Calculated properties

At the HISS level, Zn on Hf's site near the interface of amorphous HfO2 on amorphous InGa3Zn2O8 (1.0 Å into the amorphous HfO2 from interface 1, at a site bonded to 5 O) (remark: one site in one model; a metastable level in HSE06; involves a charge at which the stack's own anions bond to each other; the same calculation in HSE06 missed its lab check) shows a thermodynamic transition level ε(0/-1) relative to the valence band maximum of amorphous InGa₃Zn₂O₈ of 3.21 eV.
At the HSE06 level, Zn on Al's site next to Zr on Al's site in wurtzite AlN (P63mc) (in its lowest form at each charge) (remark: not checked against measurements) shows a ΔEf (q = -1, EF = E_VBM) at a hydrostatic volume change ΔV/V0 = -1.5% of 265 meV, a ΔEf (q = -1, EF = E_VBM) at a hydrostatic volume change ΔV/V0 = +1.5% of -260 meV, a ΔE_form (-2% biaxial strain, (001) plane, q = -1, EF at VBM) of 916 meV, a ΔE_form (+2% biaxial strain, (001) plane, q = -1, EF at VBM) of -916 meV, a change in defect formation energy at -1% strain under uniaxial stress along [100] for charge state -1, most favorable orientation, Fermi level at the VBM of 153 meV and a change in defect formation energy at +1% strain under uniaxial stress along [100] for charge state -1, most favorable orientation, Fermi level at the VBM of -176 meV.
According to rev-vdW-DF2, Ni(CH3)Cl adsorbed on Al-terminated NiAl(100) (remark: this method missed its lab check) has an energy of formation from Ni(s), CH₄(g), HCl(g) and H₂(g) of -2.33 eV.
At the transition-state theory on RPBE//r²SCAN+rVV10 level, the etch step HF(g) → F (on 1 Ga) + H (on 1 Sb) (HF splitting its H-F bond, starting over Ga and Sb) on uncovered GaSb (110) crystal face (cell area 1.58 nm²) (remark: not checked against measurements) shows a log₁₀[r(1 Torr, 25 °C)/s⁻¹] for reaction from the gas phase (r per free site) of -1.4, a log₁₀[r(1 Torr, 250 °C)/s⁻¹] for reaction from the gas phase (r per free site) of 0.4, a log₁₀[r(1 Torr, 600 °C)/s⁻¹] for reaction from the gas phase (r per free site) of 1.5 and a log10 of the forward rate constant (s⁻¹) at 25 °C, starting from the adsorbed reactant of 5.4.
At the TASK on r²SCAN geometries level, InAlP₂ (P-4m2) with 3.12% of the P sites occupied by O (6.8×10²⁰ cm⁻³) (ordered alloy, periodically repeated neutral dopants, lattice constants fixed at the undoped r2SCAN values, no SOC) (remark: not checked against measurements; one dopant per cell can't show mixed charge states) shows a number of mobile carriers per dopant in the bands of the host of 0.00.
According to r²SCAN with HSE06 band edges, a Br-on-O substitution in monoclinic HfO₂ (4e Wyckoff site, 3 Hf + 1 O neighbours, mean distance 2.19 Å, most favourable growth conditions, Δμ_Br = -1.93 eV and Δμ_O = -5.57 eV relative to the elemental phases) (remark: not checked against measurements) has a defect formation energy of the +2 charge state for EF at the valence band edge of -1.27 eV.
At the HSE06 on r²SCAN geometries level, a Ga atom (neighbours O at 1.88, 1.93, 1.97, 2.02 and 2.24 Å; nearest metal Ga at 2.70 Å; 3.68 Å from the defect) at an O vacancy (charge +2; the missing O was bonded to 3 Ga; nearest metals Ga at 1.7 Å, Ga at 2.0 Å, Ga at 2.8 Å, Ga at 3.3 Å and Ga at 3.3 Å) in amorphous Ga₂O₃ (remark: such values missed their lab check; a learned potential made the glass; includes a lasting rearrangement of the glass; the sign means little, as η is near 1) shows a ⁷¹Ga quadrupole coupling constant (C_Q) of 33.2 MHz and an electric-field-gradient (EFG) asymmetry η of 0.90.
At the r²SCAN+rVV10 level, one Ar atom in amorphous WO3 (remark: not checked against measurements; a learned potential made the glass; its cells are open ones, with large voids; in some cells one of the path's saddles is unconfirmed, so the barrier may be too low, or a lower path may be missing, or the top is approximate, as no saddle converged) shows a median Ea for permeation (highest transition state on the easiest route through the glass vs. the free gas, n = 3 cells) of -0.11 eV and a ZPVE-corrected permeation energy barrier (top of the easiest percolation path through the glass, free gas taken as zero, median over 3 cells) of -0.10 eV.
According to r²SCAN+rVV10, a single Ti adatom on bare CoSi2(111), ending in a Si-Co-Si trilayer has a minimum adatom–Co distance at the TS of the lowest-barrier hop of 2.10 Å, an adatom height at the transition state of the easiest hop, relative to the clean surface's outermost atom of 1.31 Å, a Bader charge at the transition state of the lowest-barrier hop of 1.18 e and a magnitude of the adatom's Hirshfeld magnetic moment (spin only) at the easiest hop's transition state of 0.00 Bohr magnetons.
At the ωB97X-D3(BJ) level, the activated complex in the gas-phase protolytic reaction between In(CH₃)F₂ and HF that yields InF₃ and CH₄ (via the spin-singlet route) shows an imaginary frequency magnitude of 1212 cm-1 and a Hirshfeld group charge Q of the atoms originating from the first reactant of 0.13 e.
At the r²SCAN+rVV10//rev-vdW-DF2 level, the reaction Ti(N(CH3)2)3(Cp)* + H* → Ti(N(CH3)2)2(Cp)* + HN(CH3)2* on Si-terminated TiSi(210) (axes b < c < a) (remark: this method puts whole depositions too far uphill) shows a reaction energy for separately adsorbed reactants and products of -1.87 eV.
At the HSE06 level, a Zn interstitial defect in ferroelectric LiNbO₃ (remark: a lower state may be missing; the host's gap is unsure; the guest may have taken a host atom's site; this method missed its lab check) shows a (2+/+) thermodynamic transition level below the conduction band edge of 0.57 eV.